Computed values

a free-standing (112) film of 8 cation layers cut from tetragonal (P42/nmc) Hf0.5Zr0.5O2, indexed on a 3.6 × 3.6 × 5.2 Å cell, Hf and Zr in alternate planes, with 5 H2O taken up on each face per 37 Å² cell | one-shot HSE06 on r2SCAN+rVV10 orbitals and geometries (remark: this method missed its lab check; it may have no barrier to the lower form; some molecules are loosely bound and turn easily; sensitive to the arrangement of H; only metastable; the k-mesh can miss a band edge) | IP (bulk VBM, higher-vacuum-level side): 7.15 eV | E_vac − E_VBM(bulk) on the side with the lower vacuum level: 6.70 eV
a free-standing (001) film of 6 cation layers cut from antipolar orthorhombic (Pbca) ZrO2, indexed on a 10.1 × 5.3 × 5.1 Å cell, with 2 × (O replaced by 2 F) on each face per 53 Å² cell | r2SCAN+rVV10 (remark: the same calculation in HSE06 missed its lab check; the k-mesh can miss a band edge) | bulk-referenced ionization potential (average of the two surfaces): 8.41 eV